With BEEF-vdW, we obtain for SrIn₂As₂ (P6₃/mmc) a lattice constant a of 4.340 angstrom and a c of 18.447 angstrom. When it is measured, a = 4.215, c = 18.067 Å (hexagonal).